The reaction P=O + NH3 → P(NH2)-OH of one molecule with one P=O bond in amorphous Si$_{28}$B$_{6}$P$_{4}$O$_{75}$ (BPSG, 3 B : 2 P : 14 Si) (for one 1.45 Å bond taken as typical, with the attacked P fourfold coordinated by O at 1.45, 1.56, 1.57 and 1.58 Å and the doubly bonded O 1-fold coordinated by P) was studied in r2SCAN on r2SCAN+rVV10 geometries (remark: the same calculation in r2SCAN+rVV10 missed its lab check on reaction energies; the glass is a bond-switching model), where its energy change on reaction, starting from the free gas and the gas-free glass (negative when favoured) equals 0.80 eV.
the reaction Ru(CH3NC(CH2)NCH3)(Me-amd)(CO)2* → Ru(Me-amd)(CO)2* + CH3NC(CH2)NCH3* on Ru(10-11) (Me-amd: N,N'-dimethylacetamidinate) was studied in RPBE//rev-vdW-DF2 (remark: this method puts whole depositions too far uphill), where its reaction energy for separately adsorbed reactants and products equals -1.30 eV.
The ligand transfer F* + BCl3 → Cl* + BFCl2, which hands Cl to a top Al atom (originally bonded to 3 O and 3 F; already with 2 Cl in place of as many F) on fluorinated α-Al$_{2}$O$_{3}$(0001) with 15.3 F/nm² (surface unit cell of 1.37 nm²) was studied in RPBE//r2SCAN+rVV10 (remark: not checked against measurements; a surface atom is also pulled from its site), where its reaction energy with products still adsorbed, relative to the separated reactants equals 0.03 eV.
The reaction [C2H3O2]* + MoO2Cl2 → Cl* + [C2H3O2]MoO2Cl at a full inhibitor layer of acetic acid (bound by AcOH + OH* → C2H3O2* + H2O; 3.4 per nm²) on non-crystalline SiO$_{2}$ with 4.1 surface OH groups per square nanometer (1.45 nm² surface unit cell) was studied in optB88-vdW//r2SCAN+rVV10 (remark: not checked against measurements; one patch of a glass that a learned potential made; the by-product is still bonded; the slab has a lower form), where its energy of the byproduct-bound intermediate relative to the separated reactants equals 0.23 eV.